Calculated properties

| formula | case | method | ECN of Ba | mean bond length around Ba [Å] | ECN of Hf | mean bond length around Hf [Å] | ECN of O | mean bond length around O [Å] |
|---|---|---|---|---|---|---|---|---|
| HfO2 (Pbcn, SG 60) with barium at 3.12% of cation sites, charge neutrality being kept by oxygen vacancies at 1.56% of oxygen sites | clamped to the polar phase's (001) plane at 0% biaxial strain, in its own lowest orientation, one quasi-random Hf31BaO63 cell | r2SCAN+rVV10 | 6.1 | 2.593 | 5.8 | 2.087 | 2.9 | 2.089 |